DFT results

DFT-r2SCAN predicts that HfTaIr [Pmmn] has a mean Bader charge (Hf) of 1.64 e, a mean Bader charge (Ta) of 0.51 e and a mean Bader charge (Ir) of -2.14 e. DFT-r2SCAN predicts that ScZr2Si2 [P4/mbm] has a mean Bader charge (Sc) of 1.35 e, a mean Bader charge (Zr) of 1.10 e and a mean Bader charge (Si) of -1.77 e. DFT-r2SCAN predicts that CaRhIn [Pnma] has a mean Bader charge (Ca) of 1.35 e, a mean Bader charge (Rh) of -1.38 e and a mean Bader charge (In) of 0.03 e. DFT-r2SCAN gives BaSrPd2In2 [P-3m1] a mean Bader charge (Ba) of 1.25 e, a mean Bader charge (Sr) of 1.36 e, a mean Bader charge (Pd) of -1.16 e and a mean Bader charge (In) of -0.15 e. r2SCAN+rVV10 predicts that C14H14O7Zn [P21] has a mean Bader charge (Zn) of 1.41 e, a mean Bader charge (H) of 0.23 e, a mean Bader charge (C) of 0.29 e and a mean Bader charge (O) of -1.25 e. DFT-r2SCAN predicts that Ca4Cd3In [I4/mmm] has a mean Bader charge (Ca) of 1.31 e, a mean Bader charge (Cd) of -1.23 e and a mean Bader charge (In) of -1.55 e. DFT-r2SCAN predicts that Ag4SbS5 [I4/m] has a mean Bader charge (Ag) of 0.54 e, a mean Bader charge (Sb) of 1.49 e and a mean Bader charge (S) of -0.73 e. DFT-r2SCAN gives Mg3Sn5 [P4/mmm] a mean Bader charge (Mg) of 1.46 e and a mean Bader charge (Sn) of -0.88 e. DFT-r2SCAN predicts that La3ZnIn3 [C2/m] has a mean Bader charge (La) of 1.32 e, a mean Bader charge (Zn) of -0.55 e and a mean Bader charge (In) of -1.14 e. r2SCAN+rVV10 predicts that C13H9BrOS [P21] has a mean Bader charge (C) of 0.01 e, a mean Bader charge (H) of 0.09 e, a mean Bader charge (O) of -1.20 e, a mean Bader charge (S) of 0.28 e and a mean Bader charge (Br) of -0.09 e. r2SCAN+rVV10 predicts that Eu(NO3)3 [P21/c] has a mean Bader charge (Eu) of 2.17 e, a mean Bader charge (N) of 0.90 e and a mean Bader charge (O) of -0.54 e. r2SCAN+rVV10 gives C18H20O4 [P-1] a mean Bader charge (C) of 0.20 e, a mean Bader charge (H) of 0.04 e and a mean Bader charge (O) of -1.12 e.